## monoclinic NbTi2TeSe5 (space group #8)
rVV10 results
DOS within ~0.4 eV of EF: 0.541 states/eV per atom
NbTi2Te6–NbTi2Se6 mixing energy (C2/m endmembers as reference): 2.339 meV per atom

## monoclinic Zr2PdGe2 (space group #12), neutral vacancy on the Zr sublattice (15-fold site), supercell of 30 atoms
HISS results
DOS within ~0.4 eV of EF: 0.364 states/eV per atom